First-principles data

r²SCAN run on KScSn2O6 (space group P4/mmm) finished: formation energy = -2.05 eV/atom
rVV10 run on monoclinic Mg4HfSnO8 (space group C2/m) (remark: doubtful: it includes the strain energy of another functional's geometry) finished: formation energy = -2.80 eV/atom
r²SCAN run on 4H-SiC (space group P63mc), started as P63mc finished: formation energy = -0.36 eV/atom; vs lab value: formation enthalpy = -66.6 kJ/mol, or -0.345 eV/atom (4H)
revTPSS run on HfSSe, nanosheet finished: formation energy = -1.50 eV/atom
PBEsol run on Pb3S2Se (space group I4/mmm) finished: formation energy = -0.54 eV/atom
MACE-MPA-0+D3(BJ) (machine-learned potential) run on trigonal B6As5N (space group P31m) finished: formation energy = -0.01 eV/atom
r²SCAN run on orthorhombic MoTiN (space group Pmn21) (remark: doubtful: it includes the strain energy of another functional's geometry) finished: formation energy = -1.01 eV/atom
MACE-MPA-0 (machine-learned potential) run on V2MnFe (space group P4/mmm) finished: formation energy = -0.24 eV/atom